Calculated properties

With PBEsol on HSE06 geometries, we obtain for a W-on-Ti substitution in rutile TiO2 (P42/mnm) (charge 0, spin 1, about Cs symmetry, nucleus: Ti with 6 O at 1.99 to 2.06 Å, with the most spin) (remark: hardly checked against measurements for such a metal; the orbital term is left out, and may be large) a dipolar hyperfine constant T for ⁴⁷Ti (A∥ = a_iso + 2T) of 3.42 MHz.

With transition-state theory on rev-vdW-DF2//r2SCAN+rVV10, we obtain for the reaction Ga-N-H* + AlCl3 → Ga-N-AlCl2* + HCl (next cycle's ligand exchange; following N-H* + GaMe3 → N-GaMe2* + CH4 and then N-GaMe2* + NH3 → N-GaMe(NH2)* + CH4 and then N-GaMe(NH2)* + NH3 → N-Ga(NH2)2* + CH4; the grafted Ga is bonded to one N and one NH2 of the surface) on β-Si3N4(0001) slab with 6.0 NH2 and 6.0 NH surface sites per nm² (cell area 1.50 nm²) (remark: r2SCAN+rVV10 missed its lab check on barriers; a higher saddle may lie on the way; other bonds change too; the products lie above the transition state) a base-10 logarithm of the forward reaction rate constant (s⁻¹) from the adsorbed complex at 100 °C of 7.7, a base-10 logarithm of the forward reaction rate constant (s⁻¹) from the adsorbed complex at 200 °C of 8.9, a base-10 logarithm of the forward reaction rate constant (s⁻¹) from the adsorbed complex at 300 °C of 9.7 and a base-10 logarithm of the forward reaction rate constant (s⁻¹) from the adsorbed complex at 400 °C of 10.2.

Calculations on the elementary step SiBr3I* → SiBr2I* + Br* on the Si-terminated (210) surface of HfSi (cell with b < c < a) with harmonic transition-state theory on optB88-vdW//rev-vdW-DF2 (remark: the same calculation in rev-vdW-DF2 missed its lab check on barriers; an adsorbate has partly split; a pose with a barely broken bond is lower; a lower path, on which other bonds change too, may exist; the barrier may be too low, as DFT didn't follow the whole path; it probably has a faster way to split) yield a log10(k_f/s⁻¹) at 200 °C of 9.0, a log10(k_f/s⁻¹) at 300 °C of 9.5 and a log10(k_f/s⁻¹) at 400 °C of 9.8.

Calculations on the reaction Ru(dmbd)(CO)3* → Ru(CO)3* + dmbd* on Al-terminated RuAl(100) precovered with 1.9 CH3CH(CH2)CH3 per nm² (1.61 nm² cell, dmbd: 2,3-dimethylbutadiene) with optB88-vdW//rev-vdW-DF2 (remark: the same calculation in rev-vdW-DF2 missed its lab check on clean surfaces' barriers; any barrier to entering the layer is left out; DFT didn't follow the whole path) yield a transition-state energy referenced to the vapor-phase reactant of -1.33 eV.

Calculations on Au on Si's site next to interstitial Li in diamond cubic Si (Fd-3m) (charge +1, spin 3/2, about C3v symmetry, nucleus: Si with 3 Si at 2.35 to 2.38 Å, 1 Au at 2.47 Å and 1 Li at 2.77 Å, 2.47 Å from the atom with the most spin, mean of 3 alike) with r2SCAN on HSE06 geometries (remark: the ground state is unsure) yield a Voronoi atomic spin population ρ of 0.251 electrons.

Calculations on an In-on-Ga substitution neighboring a B-on-Ga substitution in wurtzite GaN (minimum-energy configuration at every charge state) with hybrid DFT (HSE06) (remark: a charge isn't stable at this strain; not checked against measurements) yield a shift of the defect formation energy on -1.5% hydrostatic volume change, q = +1, Fermi level pinned at the valence band maximum of 13 meV.

Calculations on a surface Mo atom (bonded to 10 Mo, and to N of the adsorbate; 0.1 Å above the adsorbate-free surface's top heavy atom; one of 3 alike) beside intact adsorbed NH on bare Mo(110) (coverage 0.89 per nm²) with r2SCAN ΔSCF on r2SCAN+rVV10 geometries yield a Mo 3d5/2 core-level binding energy (CLBE, Fermi-level reference, aligned to one measured peak) of 227.91 eV, a ΔBE(Mo 3d5/2) vs. the substrate peak of 0.02 eV, a Mo 3d5/2 initial-state shift vs. the substrate line of 0.15 eV and a final-state component of the Mo 3d5/2 CLS (referenced to the substrate line) of -0.13 eV.

With ωB97M-V//r2SCAN+rVV10, we obtain for the reaction O-H* + WF6 → O-WF5* + HF (first ligand exchange) on m-HfO2(-111) surface with mixed hydroxylation, 2.3 bridging and 2.3 terminal OH per nm² (1.31 nm² supercell) (remark: not checked against measurements; a surface atom is also pulled from its site; other bonds change too) an energy change on going from the separated reactants to the separated products of -2.36 eV.

Calculations on an O atom (bonded to 2 In and 1 Ga; 3.97 Å from the defect) at an O vacancy (charge +2; the missing O was bonded to 1 In and 2 Ga; nearest metals Ga at 1.8 Å, In at 1.9 Å, Ga at 2.9 Å, Ga at 3.2 Å and In at 3.7 Å) in non-crystalline In-Ga oxide of metal composition In:Ga = 1:1 with HSE06 on r2SCAN geometries (remark: such values missed their lab check; a learned potential made the glass) yield a C_Q (e²qQ/h) of ¹⁷O of 4.73 MHz.

Calculations on an O atom (bonded to 2 In and 2 Zn at 1.97 to 2.27 Å) in non-crystalline In-Zn oxide of metal composition In:Zn = 1:2 (quenched structure 3, no defects) with DFT (r2SCAN) (remark: such values missed their lab check; a learned potential made the glass; the sign means little, as η is near 1) yield a C_Q (e²qQ/h) of ¹⁷O of 2.19 MHz and an EFG asymmetry parameter η of 0.92.

With harmonic transition-state theory on optB88-vdW//rev-vdW-DF2, we obtain for the reaction TaCp(CO)3* → Ta(CO)3* + (Cp)* on N-terminated ε-TaN(10-11) (remark: the same calculation in rev-vdW-DF2 missed its lab check on barriers) a log10(k_f/s⁻¹) at 200 °C of 12.0, a log10(k_f/s⁻¹) at 300 °C of 12.5, a log10(k_f/s⁻¹) at 400 °C of 12.8 and a log10 of the reverse rate coefficient in s⁻¹ per surface site at 300 °C, for unit coverages of the reacting species of 9.5.

Calculations on gaseous BH(tBu)2 (name: bis(tert-butyl)borane) with binary-encounter-Bethe (BEB) theory on G0W0 levels//ωB97X-D3(BJ) (remark: this method missed its lab check) yield a total electron-impact ionization cross section at the peak of 26.3 Å².